First-principles data

Compound & Symmetry & experiment & Method & Remark & E_form [eV atom⁻¹] \\
\hline
orthorhombic Nb-Au-Pd compound NbAuPd & Cmme, No. 67 & - & SevenNet-0 (machine-learned potential) & - & -0.17 \\
tetragonal Ir2LaB2N & I4/mmm, No. 139 & - & PET-OMAD-S (machine-learned potential) & - & -0.88 \\
monoclinic MgZn3S4 (magnesium zinc sulfide) & C2/m, No. 12 & - & r2SCAN meta-GGA & - & -0.93 \\
Si4CGe3 & P-4m2 & - & r2SCAN meta-GGA & - & 0.24 \\
monoclinic Al3In3P5Sb & Cm, No. 8 & - & DFT (PBEsol) & - & -0.29 \\
rhombohedral CrB2 (chromium boride) & R-3m, No. 166 & CrB2 (P6/mmm): formation enthalpy = -130 kJ/mol (298 K) & BEEF-vdW & - & -0.41 \\
orthorhombic AuAsS & Pnma, No. 62 & - & DFT (PBEsol) & - & 0.04 \\
tetragonal LuPtGe3 (lutetium platinum germanide) & I4mm, No. 107 & - & r2SCAN-L & - & -0.37 \\
monoclinic AgCuO2 (silver copper oxide) & C2/m, No. 12 & - & DFT-LDA & doubtful: it includes the strain energy of another functional's geometry & -0.56 \\
tetragonal Ta2WSi2 (tantalum tungsten silicide) & P4/mbm, No. 127 & - & DFT-LDA & - & -0.46 \\
rhombohedral Pd-Cu-Sn compound Pd2CuSn4 & R-3m, No. 166 & - & MACE-MPA-0 (machine-learned potential) & - & -0.31 \\
trigonal TaSiGe & P3212, No. 153 & - & r2SCAN meta-GGA & - & -0.30 \\
orthorhombic Ti-W-Ni-Pd compound Ti6W3NiPd2 & Immm, No. 71 & - & r2SCAN+rVV10 & - & -0.24 \\
tetragonal Ta-V-Cr-Ga compound TaVCr4Ga2 & I4/mmm, No. 139 & - & DFT (PBEsol) & doubtful & 0.01 \\
tetragonal Ti-Pd-Zn compound TiPd2Zn & I4/mmm, No. 139 & - & r2SCAN-L & - & -0.57 \\
monoclinic Sr2LaTaO6 (strontium lanthanum tantalum oxide) & C2/m, No. 12 & - & r2SCAN meta-GGA & - & -3.36 \\
GeV2S4Se2 & P-3m1 & - & HSE06 hybrid DFT & doubtful: it includes the strain energy of another functional's geometry & -0.69 \\
hexagonal Mg3CdB8 (magnesium cadmium boride) & P6/mmm, No. 191 & - & DFT-LDA & doubtful: it includes the strain energy of another functional's geometry & 0.00 \\
rhombohedral Pb2CdSnTe4 (lead cadmium tin telluride) & R3m, No. 160 & - & HSE06 hybrid DFT & - & -0.40 \\
hexagonal Nb-Fe-Ir compound NbFeIr6 & P-6m2, No. 187 & - & HSE06 hybrid DFT & not the ground state & -0.44 \\
hexagonal Ag5Si (silver silicide) & P-62m, No. 189 & - & vdW-DF3-opt2 & doubtful: it includes the strain energy of another functional's geometry & 0.11 \\
Nb5Ru & P4/mmm & - & LDA+SOC & doubtful: it includes the strain energy of another functional's geometry & -0.10 \\
tetragonal Sr2LaAgF8 (strontium lanthanum silver fluoride) & I4/mmm, No. 139 & - & PET-MAD-S 1.6 (machine-learned potential) & - & -3.82 \\
TaNbZnNi & P4mm & - & DFT-LDA & - & -0.16 \\